| Crystal | System | Theory | Remark | Result |
|---|---|---|---|---|
| the gas-phase dissociative ionization e⁻ + WF2(NH2) → WF2⁺ + NH2 + 2 e⁻ | - | CCSD(T)//ωB97X-D3(BJ) | not checked against measurements; a ground state's spin is unsure | thermodynamic threshold (T = 0 K) 12.33 eV |
| gaseous Ti(OtBu)3 | name: tris(tert-butoxo)titanium | ωB97X-D3(BJ) | - | ZPVE 10.307 eV |
| pristine W(110) | reaction AlEt3 → AlEt2* + Et* (AlEt3 = triethylaluminium) at a full inhibitor layer of (dimethylamino)trimethylsilane (bound by SiMe3(NMe2) → SiC5H14N* + ½ H2; 2.0 per nm²), less one molecule per cell,, 1.48 nm² periodic slab model | optB88-vdW//r²SCAN+rVV10 | not checked against measurements | transition-state energy referenced to the reactants at infinite separation -2.05 eV; transition-state energy relative to the adsorbed state 0.24 eV; ΔE‡ shift of the TS level by the inhibitor (inhibited − uninhibited, best site on each) 0.11 eV; ΔE_r for forming the adsorbed products from the non-interacting reactants -2.20 eV |
| *IrH(CO) → *Ir(CO) + *H over Ir(111) | - | optB88-vdW//rev-vdW-DF2 | this method puts whole depositions too far uphill | reaction energy for separately adsorbed reactants and products 0.13 eV |
| (0001) LaF₃ | reaction La* + 3 F* + SiCl4(g) → La vacancy + LaF2Cl(g) + SiFCl3(g) at a top La atom (originally bonded to 9 F), in-plane supercell area: 1.33 nm2 | RPBE//r²SCAN+rVV10 | r2SCAN+rVV10 missed its lab check on which materials etch | overall reaction energy per atom removed 2.64 eV |
| the gas-phase dissociative electron attachment e⁻ + SbH2(iPr) → SbH(iPr) + H⁻ | - | CCSD(T)//ωB97X-D3(BJ) | not checked against measurements | thermodynamic threshold (T = 0 K) 2.07 eV |
| otherwise H-covered Si(001)-2×1 | reaction SiH2CH3* + H* → SiH2* + CH4(g) (elimination from an adsorbed fragment; the group's CH3 leaves with the other site's H) at neighbouring atoms of two dimers in one row (Si-SiH2CH3 and Si-H), 2.36 nm² cell | transition-state theory on rev-vdW-DF2//r²SCAN+rVV10 | not checked against measurements | base-10 logarithm of the barrier-crossing rate constant in s⁻¹ at 400 °C -7.5; base-10 logarithm of the barrier-crossing rate constant in s⁻¹ at 600 °C -2.9; base-10 logarithm of the barrier-crossing rate constant in s⁻¹ at 800 °C 0.0; base-10 logarithm of the barrier-crossing rate constant in s⁻¹ at 1000 °C 2.0 |
| F/NH-terminated a-Si₃N₄ (4.3 F/nm², 4.3 NH/nm²) | etch step (*N)SiF3 + HF(g) → *NH + SiF4(g) (HF breaking the last Si-N back bond; once the site has reacted with 2 HF), initial coordination shell of the reacting Si: 3 F at 1.57, 1.58 and 1.58 Å plus 1 N at 1.67 Å, scissile bond 1.67 Å, supercell area 1.16 nm² | r²SCAN+rVV10 | this method missed its lab check on barriers; its edge-sharing tetrahedra may be unusually reactive; one patch of a glass that a learned potential made; one site of one small amorphous model; the surface is metastable, as it has a lower form | ΔE‡ relative to the adsorbed reactants 0.92 eV; ΔE‡ measured from the separated reactants 0.57 eV; reverse activation energy relative to the adsorbed products 1.37 eV |
| amorphous form of InGaZnO₄ | O atom (of a hydroxyl; neighbours Ga at 2.02 Å (which has 6 O), In at 2.23 Å (5 O), In at 2.48 Å (5 O); H at 0.981 Å; 0.98 Å from the defect) at interstitial H (charge +1; as a hydroxyl; nearest metals In at 2.3 Å, Ga at 2.4 Å, In at 2.5 Å, Ga at 2.6 Å and Ga at 2.9 Å) | LAK on r²SCAN geometries | such values missed their lab check; a learned potential made the glass | ¹⁷O quadrupolar coupling constant C_Q -5.23 MHz; quadrupole asymmetry parameter η 0.25 |
| initially bare wurtzite ZnO(101̄0) after replacing 8.9 O per nm² with S | in-plane supercell area: 1.34 nm2 | r²SCAN+rVV10 | a rebuilt layer, which a real surface needn't reach; from a provisional projection | bond-averaged ICOHP before surface treatment for the retained back bonds to oxygen of a raised surface zinc atom binding 2 added S -2.42 eV; ICOHP on the modified surface averaged over the intact backbonds to O neighbors of a raised surface Zn bearing 2 added S -2.51 eV |
| amorphous In-Zn-O (In:Zn = 1:2) | - | r2SCAN | a learned potential made the glass; not checked against measurements | mean m*_e (electron effective mass) 0.193 m₀ |
| amorphous Hf₂Si₂O₅N₂ network | reaction Hf-N + H2O → Hf-OH + H-N of one molecule with one Hf-N bond, at a typical bond of length 2.12 Å, where the Hf under attack has 3 O and 2 N neighbors and the departing N has 1 Si and 2 Hf, at 99° and 135° to the bond | r²SCAN on r²SCAN+rVV10 geometries | barely checked against measurements; a learned potential made the glass; probably about 0.2 eV too low, to judge by coupled cluster on molecules; the search is unsure in glasses with a metal; the attacked bond doesn't fully break | saddle-point energy (isolated molecule + pristine glass taken as zero) 0.89 eV; transition-state energy above the molecule's lowest state beside the bond 0.43 eV |
| solid Cu(C7H11N2)2 (C7H11N2 has SMILES CC([NH-])=CC1=NCCC1) | P1̄ molecular crystal with 2 formula units in the primitive unit cell | r²SCAN+rVV10//rev-vdW-DF2 | the same calculation in rev-vdW-DF2 missed its lab check on differences between like compounds; melting and decomposition are ignored | log₁₀(P_sat/Pa) at 25 °C -7.3; log₁₀(P_sat/Pa) at 125 °C -0.9; log₁₀(P_sat/Pa) at 175 °C 1.2; log₁₀(P_sat/Pa) at 225 °C 2.9; temperature at which the vapour pressure of the solid reaches 1 Torr 474 K |
| chlorine at the (112̄1)[11̄00] symmetric tilt grain boundary in hcp ruthenium | one segregated atom for every 0.84 nm² of boundary | PBEsol | only its sign in r2SCAN was checked against measurements | Rice-Wang change in cleavage work per impurity atom (negative when embrittling), impurity left in place on cleavage -4.70 eV |
| amorphous In-Ga-Zn oxide (In:Ga:Zn = 5:1:3) | O atom (neighbours In at 2.07 Å (which has 5 O), In at 2.09 Å (6 O), In at 2.20 Å (6 O); 3.6 Å from the defect) at an O vacancy (charge 0; the missing O was bonded to 2 In, 1 Ga and 1 Zn; nearest metals In at 1.6 Å, In at 2.0 Å, Zn at 2.5 Å, Ga at 2.8 Å and Zn at 3.6 Å), 1 eV broadening, energy scale calibrated to ZnO's measured peak | r²SCAN with a full core hole | such values missed their lab check; a learned potential made the glass | photon energy at which the O K-edge absorption cross section first reaches 0.25 Mb 531.30 eV; intensity-weighted mean energy of the O K-edge absorption (528–548 eV) 537.97 eV; O K-edge XANES peak energy (peak 1 of 3) 533.4 eV; O K-edge XAS peak position (peak 2 of 3) 537.5 eV; O K-edge photoabsorption peak location (no. 3 of 3) 545.7 eV |
| clean NiAl(110) | surface Ni atom (bonded to 6 Al and 4 Ni, and to N of the adsorbate; 0.1 Å below the adsorbate-free surface's top heavy atom) beside intact adsorbed NH, 1.08 nm⁻² coverage | r²SCAN+rVV10 | - | shortest Ni–Al bond 2.41 Å; max. Ni-Al bond distance 2.61 Å; d_min(Ni–Ni) 2.69 Å; d_max(Ni–Ni) 2.93 Å; bond length between surface Ni and adsorbate N 1.96 Å |